Simulation summary

Q: What does LAK on r2SCAN geometries give for an O atom (bonded to 1 In and 2 Ga; 3.11 Å from the defect) at two interstitial H from a split H2 (charge 0; as one H on metal and a hydroxyl; the metals nearest to either H are In at 1.8 Å, Ga at 2.3 Å, In at 2.7 Å, In at 2.7 Å and In at 2.8 Å) in amorphous indium-gallium oxide (1:1 In:Ga) (remark: such values missed their lab check; a learned potential made the glass)?
A: The quadrupole coupling C_Q of ¹⁷O is 4.98 MHz.

Task: estimate the r2SCAN+rVV10 with HSE06 band edges result for Co replacing Ge in Ge4Se3S (space group P-1) (ordered alloy, site 2i, nearest neighbors S ×1 and Se ×2, mean distance 2.53 Å, μ set to pure-element values) (remark: not checked against measurements).
Answer: formation energy with Fermi level in mid gap 0.54 eV and most stable charge with Fermi level in mid gap -1 e

Task: estimate the PBEsol result for the W_Ni substitution at the CSL Σ9 (221)[1-10] symmetric tilt boundary in NiAl (CsCl structure) (one solute per 0.74 nm² of boundary area) (remark: not checked against measurements).
Answer: segregation energy from a substitutional site in bulk NiAl (negative if bound) (most stable site) -0.72 eV

Task: estimate the LAK on r2SCAN geometries result for an O atom (neighbours Ga at 1.85 Å (which has 4 O), Zn at 1.96 Å (3 O), Ga at 1.97 Å (5 O); 3.08 Å from the defect) at an O vacancy holding one H (charge 0; as H on metal; the missing O was bonded to 2 In and 2 Zn; nearest metals In at 2.0 Å, Zn at 2.2 Å, Zn at 2.2 Å, In at 2.2 Å and Ga at 2.7 Å) in low-density a-InGaZnO4 (ρ = 5.24 g/cm³) (remark: a learned potential made the glass; it may ionize in a larger cell; this form is never the stable one in HSE06).
Answer: net s spin on the atom (in its PAW sphere) 0.008 electrons and net p spin on the atom (in its PAW sphere) 0.061 electrons

Task: estimate the r²SCAN result for Mg on the Ti site at the (113) twin boundary in C54 TiSi2 (substituting on the most compressed Ti site, one solute atom per 0.72 nm², with a the shortest axis and c the longest) (remark: not checked against measurements).
Answer: segregation energy from a substitutional site in bulk TiSi2 (negative if bound) -0.20 eV

Task: estimate the RPBE result for one adsorbed Sb atom on an Au(100) substrate (remark: not checked against measurements).
Answer: adsorption energy from the free atom (negative if bound) -3.066 eV

Task: estimate the rev-vdW-DF2 with spin-orbit coupling result for a 4-layer stack of WSi2N4 in AbBcBbA BcCaCcB CaAbAaC BcCaCcB stacking (stacking listed bottom to top, anions in uppercase) (remark: not checked against measurements).
Answer: share of the conduction band minimum on layer 1 from the bottom 0.00 %, share of the conduction band minimum on layer 2 from the bottom 0.00 %, share of the conduction band minimum on layer 3 from the bottom 100 % and share of the conduction band minimum on layer 4 from the bottom 0.00 %

Q: What does r2SCAN+rVV10 give for polar orthorhombic (Pca21) Hf0.5Zr0.5O2 with Sr on 3.12% of the cation sites and compensating vacancies on 1.56% of the O sites ((001) film at +1% biaxial strain, one quasi-random Zr16Hf15SrO63 cell, uniform polarization reversal through the tetragonal structure)?
A: The mean travel of the anions relative to the cations is 0.511 Å and the effective charge of an anion over its travel is -1.92 e.

Task: estimate the harmonic transition-state theory on RPBE//rev-vdW-DF2 result for the reaction Ir(acac)(CO)2* → Ir(acac)(CO)* + CO* on Ir(211) precovered with 7.7 CO per nm² (1.82 nm² cell, acac: acetylacetonate) (remark: an adsorbed state may be short-lived; it may split as it lands; may be too fast, as any rise to the separated fragments isn't counted; the reactant is unbound in this method, so this means little).
Answer: log10 of the forward rate constant in s⁻¹ (200 °C) 11.3, log10 of the forward rate constant in s⁻¹ (300 °C) 11.6 and log10 of the forward rate constant in s⁻¹ (400 °C) 11.8

Q: What does harmonic transition-state theory on rev-vdW-DF2 give for F transfer to the surface (TaF5* → TaF4* + F*) on the Si-terminated TaSi2(10-12) slab with a preadsorbed H layer of 13.8 atoms nm⁻² (simulation cell of 1.53 nm² in the surface plane) (remark: this method missed its lab check on clean surfaces' barriers; the layer rearranges into a higher form than its reference, and a lower one may exist; may be too fast, as any rise to the separated fragments isn't counted)?
A: The log10 of the forward rate constant in s⁻¹ (200 °C) is 2.8, the log10 of the forward rate constant in s⁻¹ (300 °C) is 4.4, the log10 of the forward rate constant in s⁻¹ (400 °C) is 5.5 and the log10 of the reaction probability per collision from the gas (300 °C, if the layer doesn't block it) is -7.1.

Task: estimate the r2SCAN+rVV10//rev-vdW-DF2 result for the reaction AlH2(EtCp)* → AlH(EtCp)* + H* on Al-terminated Ni2Al3(10-11) (remark: this method puts whole depositions too far uphill; an adsorbate's ring lies on the surface, and has nearly left its metal).
Answer: reaction energy (each species adsorbed separately) 0.17 eV

Task: estimate the PBEsol ΔSCF on r2SCAN+rVV10 geometries result for a surface Ni atom (bonded to 9 Ni, and to Cl and Mo of the adsorbate; 0.1 Å above the adsorbate-free surface's top heavy atom; one of 2 alike) beside the adsorbed product of the step MoCl5 → MoCl4* + Cl* on adsorbate-free Ni(111) (surface concentration Γ = 1.20 nm⁻²) (remark: its lab check passed, but had no case like this; its calibration, in a metal, may not carry over; the product may have lower forms; about the mean of a spin-split line).
Answer: core-level Ni 2p3/2 binding energy (from the Fermi level, calibrated to one measured line) 851.98 eV

Q: What does r2SCAN with HSE06 band edges give for Au replacing Zn in Zn4SeS3 (space group P-43m) (alloy with an ordered atomic arrangement) (remark: this method missed its lab check)?
A: The highest stable charge is 1 e and the lowest stable charge is -1 e.

Task: estimate the HSE06 ΔSCF on r2SCAN+rVV10 geometries result for an O atom (in C5HF6O2; bonded to C, and to Ti of the surface; one of 2 alike) of reacted hexafluoroacetylacetone (enol) (split into C5HF6O2 (on Ti) and H (on O)) on bare TiO2 rutile (110) surface (surface concentration Γ = 0.87 nm⁻²) (remark: its lab check passed, but had no case like this; other products may be lower).
Answer: core-level O 1s binding energy (from the vacuum level of the adsorbate-free surface, calibrated to one measured line) 537.78 eV and core-level O 1s binding-energy shift (relative to the substrate's own line) 1.64 eV

Q: What does DD-PBE0 on HSE06 geometries give for the complex formed by C replacing N and O replacing N in h-BN (space group P6_3/mmc) (at the measured lattice, charge +1, spin 1/2, about Cs symmetry, nucleus: B with 1 N at 1.40 Å, 1 C at 1.49 Å and 1 O at 1.49 Å, 1.49 Å from the atom with the most spin)?
A: The isotropic ¹¹B hyperfine coupling a is -21.3 MHz, the axial ¹¹B hyperfine coupling b (A∥ = a + 2b) is -3.03 MHz, the quadrupole coupling eQVzz/h of ¹¹B is -3.98 MHz and the net spin on the atom (in its Voronoi cell) is 0.060 electrons.

Q: What does LAK with a full core hole on r2SCAN geometries give for an O atom (of a hydroxyl; neighbours Zn at 2.00 Å (which has 5 O), In at 2.24 Å (6 O), In at 2.32 Å (6 O); H at 0.990 Å; 0.99 Å from the defect) at interstitial H (charge +1; as a hydroxyl; nearest metals Zn at 2.5 Å, In at 2.8 Å, In at 2.9 Å, In at 3.0 Å and In at 3.0 Å) in amorphous mixed oxide of indium, gallium and zinc in the atomic proportions 10:1:1 (broadening = 1 eV, energy calibrated to expt. ZnO peak) (remark: such values missed their lab check; a learned potential made the glass; the structure isn't a minimum in HSE06; includes a lasting rearrangement of the glass)?
A: The onset of the O K-edge absorption (where the cross-section reaches 0.25 Mb) is 533.40 eV, the centroid of the O K-edge absorption (over 528 to 548 eV) is 539.37 eV, the peak energy of the O K-edge absorption (1st of 2 peaks) is 536.3 eV and the peak energy of the O K-edge absorption (2nd of 2 peaks) is 539.2 eV.